Simulation summary

| Crystal | System | Method | Remark | Result |
|---|---|---|---|---|
| amorphous HfO2 film surface with an areal OH density of 6.7/nm² | (cyclopentadienyl)trimethoxohafnium adsorbed on a full inhibitor layer of aniline (bound by aniline + OH* → C6H6N* + H2O; 4.2 per nm²), surface cell area 1.19 nm² | transition-state theory on optB88-vdW//r²SCAN+rVV10 | not checked against measurements; one patch of a glass that a learned potential made; with estimated vibrations | Arrhenius activation energy of molecular desorption (250 °C) 0.73 eV; log10 of the rate constant of molecular desorption in s⁻¹ (150 °C) 9.6; log10 of the rate constant of molecular desorption in s⁻¹ (250 °C) 11.3; log10 of the rate constant of molecular desorption in s⁻¹ (350 °C) 12.4 |
| (110) face of tungsten with a half monolayer of atomic oxygen adsorbed in threefold hollow positions (2×1 periodicity) | reaction RuCp2 → C10H9Ru* + H* (by C-H scission, with the H going to the surface's O; RuCp2 = bis(cyclopentadienyl)ruthenium), surface cell area 1.13 nm² | r²SCAN+rVV10 | not checked against measurements | reaction energy (from the separated reactants to the adsorbed products) -0.50 eV |
| TiN (100), bare | tris(cyclopentadienyl)lanthanum adsorbed on a full inhibitor layer of butanethiol (bound by BuSH → C4H9S* + ½ H2; 5.6 per nm²), less one molecule per cell,, surface cell area 1.78 nm² | optB88-vdW//r²SCAN+rVV10 | not checked against measurements; the reference layer relaxed to a lower form | molecular adsorption energy (negative if bound) -1.04 eV |
| bare Co(0001) | dichlorobis(cyclopentadienyl)hafnium adsorbed, 0.84 nm² cell | rev-vdW-DF2//r²SCAN+rVV10 | this method missed its lab check on desorption; crowded by its periodic images; the adsorbed molecule has a nearly broken bond | molecular adsorption energy (negative if bound) -1.71 eV |
| amorphous SiO2 film surface with an areal OH density of 4.1/nm² | reaction O-[C3H9Si]* + TiI4 → O-TiI3* + [C3H9Si]I at a full inhibitor layer of (dimethylamino)trimethylsilane (bound by SiMe3(NMe2) + H* → SiC3H9* + C2H7N; 2.8 per nm²), A = 1.45 nm², P = 10 Pa | transition-state theory on optB88-vdW//r²SCAN+rVV10 | not checked against measurements; one patch of a glass that a learned potential made; the slab has a lower form; with estimated vibrations | log10 of the rate constant of the reaction from the adsorbed state in s⁻¹ (400 °C) -5.6 |
| H-terminated Si0.5Ge0.5(100)-(2×1) (one H per dimer atom) | reaction PH2(tBu) → PH(tBu)* + H* (PH2(tBu) = (tert-butyl)phosphine), surface cell area 1.22 nm² | HSE06-D3(BJ)//r²SCAN+rVV10 | r2SCAN+rVV10 missed its lab check on barriers; one random arrangement of the alloy | activation barrier (from the adsorbed state) 0.87 eV; transition-state energy (relative to the separated reactants) 0.38 eV |
| amorphous Al2O3 with 7.2 OH per nm² | (cyclopentadienyl)indium adsorbed on a full inhibitor layer of aniline (bound by aniline + OH* → C6H6N* + H2O; 4.5 per nm²), less one molecule per cell,, 1.11 nm² cell | r²SCAN+rVV10 | not checked against measurements; one patch of a glass that a learned potential made; the slab has a lower form | molecular adsorption energy (negative if bound) -0.45 eV |
| bare C54-phase TiSi2(001) | reaction [C2H3O2]* + Hf(NMe2)4 → NMe2* + [C2H3O2]Hf(NMe2)3* (Hf(NMe2)4 = tetrakis(dimethylamido)hafnium) at a full inhibitor layer of acetic acid (bound by AcOH → C2H3O2* + H*; 3.2 per nm²), A = 1.57 nm², P = 10 Pa | transition-state theory on optB88-vdW//r²SCAN+rVV10 | not checked against measurements; from a constrained structure, not a true saddle; the product can fall back, so it assumes a further step that takes 1 s; the slab has a lower form; with estimated vibrations | log10 of the net rate per site in s⁻¹, ignoring competing reactions (150 °C) -13.1; log10 of the net rate per site in s⁻¹, ignoring competing reactions (250 °C) -14.5; log10 of the net rate per site in s⁻¹, ignoring competing reactions (350 °C) -15.4 |
| monoclinic ZrO2(-111), hydroxylated (4.5 bridging OH per nm²) | tricarbonyl(trimethylenemethane)ruthenium adsorbed on a full inhibitor layer of ethanol (bound by EtOH + OH* → C2H5O* + H2O; 4.5 per nm²), less one molecule per cell,, surface cell area 1.33 nm² | r²SCAN+rVV10 | not checked against measurements | molecular adsorption energy (negative if bound) -0.85 eV |
| bare ruthenium(0001) | bis(acetylacetonato)dicarbonylruthenium adsorbed on a full inhibitor layer of acetylacetone (enol) (bound by Hacac → C5H7O2* + ½ H2; 2.5 per nm²), less one molecule per cell,, surface cell area 1.57 nm² | r²SCAN+rVV10 | - | shortest distance from the molecule's O to the surface's Ru 2.21 Å; shortest distance from the molecule's C to the surface's Ru 1.92 Å; height of the precursor's Ru above the undisturbed layer's top heavy atom 0.0 Å; net Bader charge of the adsorbed molecule -1.22 e |
| bare Cu(111) | reaction AlHMe2 → AlMe2* + H* (AlHMe2 = hydridodimethylaluminium) at a full inhibitor layer of aniline (bound by aniline → C6H6N* + ½ H2; 5.4 per nm²), 1.48 nm² cell, gas at 10 Pa | transition-state theory on rev-vdW-DF2//r²SCAN+rVV10 | not checked against measurements; a lower path may exist; an inhibitor lifts off the surface, over an unknown barrier; from a constrained structure, not a true saddle; includes a rearrangement of the surface; other bonds change too; the inhibitors move aside, over an unknown barrier; the top may be a constrained point on the way into the layer; with estimated vibrations | log10 of the reverse rate constant in s⁻¹ (250 °C) 9.5 |
| bare molybdenum(110) | MoF6 adsorbed on a full inhibitor layer of (dimethylamino)trimethylsilane (bound by SiMe3(NMe2) → SiC5H14N* + ½ H2; 2.0 per nm²), less one molecule per cell,, surface cell area 1.54 nm² | optB88-vdW//r²SCAN+rVV10 | not checked against measurements | molecular adsorption energy (negative if bound) -3.49 eV |
| amorphous RuO2 film on Ru(0001) bearing 3.8 OH/nm² (model of the native oxide on Ru) | tricarbonyl(trimethylenemethane)ruthenium adsorbed on a full inhibitor layer of acetylacetone (enol) (bound by Hacac + OH* → C5H7O2* + H2O; 2.5 per nm²), surface cell area 1.57 nm² | transition-state theory on rev-vdW-DF2//r²SCAN+rVV10 | not checked against measurements; its electronic state is in doubt; one patch of a glass that a learned potential made; with estimated vibrations | Arrhenius activation energy of molecular desorption (250 °C) 0.72 eV; log10 of the rate constant of molecular desorption in s⁻¹ (150 °C) 9.0; log10 of the rate constant of molecular desorption in s⁻¹ (250 °C) 10.7; log10 of the rate constant of molecular desorption in s⁻¹ (350 °C) 11.8 |
| (110) face of silicon in which every outermost atom carries one hydrogen atom | reaction Si-H* + RuO4 → Si-(RuO4·H)*, A = 1.25 nm², P = 10 Pa | transition-state theory on rev-vdW-DF2//r²SCAN+rVV10 | this method missed its lab check on sticking probabilities; a lower path may exist; a lower, reacted state exists | log10 of the reverse rate constant in s⁻¹ (250 °C) -8.5; log10 of the reaction probability per collision (250 °C) -1.8 |
| amorphous MoO3 with 4.1 OH per nm² (a model of molybdenum's native oxide), carrying the product of Mo(cht)(CO)3 → Mo(cht)(CO)2* + CO | reaction Mo(cht)(CO)2* + H2 → MoH(cht)(CO)2* + H* (with that H on an atom that held the fragment), A = 1.46 nm², P = 10 Pa | transition-state theory on rev-vdW-DF2//r²SCAN+rVV10 | not checked against measurements; a higher saddle may lie on the way; a lower path may exist; a spin crossing wasn't calculated; one patch of a glass that a learned potential made; the adsorbed and transition states count from slightly different forms of the surface; the precursor's own reaction is doubtful; the product can fall back, so it assumes a further step that takes 1 s; the reference surface relaxed to a lower form; the surface rearranged as it relaxed; with estimated vibrations | log10 of the net rate per site in s⁻¹, ignoring competing reactions (150 °C) -17.2; log10 of the net rate per site in s⁻¹, ignoring competing reactions (250 °C) -13.2; log10 of the net rate per site in s⁻¹, ignoring competing reactions (350 °C) -11.2; log10 of the net rate per site in s⁻¹, ignoring competing reactions (450 °C) -10.9 |
| β-Si3N4(0001) with 6.0 OH and 6.0 NH per nm², carrying the product of O-H* + Mo(MeCp)(CO)2(NO) → O-Mo(CO)2(NO)* + MeCpH | reaction Mo(CO)2(NO)* + H2 → Mo(CO)(NO)(H2)* + CO, 1.50 nm² cell, gas at 10 Pa | transition-state theory on r²SCAN+rVV10 | not checked against measurements; a higher saddle may lie on the way; the precursor's own reaction is doubtful; the saddle may be that of another motion; the slab has a lower form | log10 of the net rate per site in s⁻¹, ignoring competing reactions (150 °C) -10.1; log10 of the net rate per site in s⁻¹, ignoring competing reactions (250 °C) -7.4; log10 of the net rate per site in s⁻¹, ignoring competing reactions (350 °C) -5.6; log10 of the net rate per site in s⁻¹, ignoring competing reactions (450 °C) -4.2 |